r2SCAN+rVV10 predicts that Na3Cu2Te3 [C2/m] has a crystal density of 5.03 g/cc, a formation energy with respect to competing phases of 48 meV/atom and a cohesive energy of the solid of 3.02 eV per atom.